First-principles data

[r2SCAN] monoclinic AlCuLa2 (P21/m): copper electric field gradient (Vzz) = 7.27 ×10²¹ V/m², EFG asymmetry parameter η at the Cu site = 0.45, magnitude of the Cu quadrupole coupling constant = 38.7 MHz, highest-frequency Cu NQR line = 20.0 MHz, aluminum electric field gradient (Vzz) = -1.52 ×10²¹ V/m², EFG asymmetry parameter η at the Al site = 0.46
[HSE06] monoclinic MnCa5O6 (C2/m): theoretical minimum direct energy gap = 4.48 eV